{"compound": "melt-quenched amorphous InGaZnO₄ (quench rate 270 K/ps)", "system": "O atom (bonded to 3 In and 1 Zn; to 3 In and 2 Zn without the defect; 3.17 Å from the defect) at interstitial H (charge -1; as a hydroxyl; nearest metals Zn at 2.2 Å, Zn at 2.3 Å, In at 2.5 Å, In at 2.6 Å and In at 2.7 Å)", "method": "r²SCAN", "remark": "such values missed their lab check; a learned potential made the glass; metals trap two of the electrons, and in HSE06 such forms are almost never as stable as charge +1; includes a lasting rearrangement of the glass", "¹⁷O C_Q [MHz]": 1.90, "EFG tensor asymmetry": 0.52}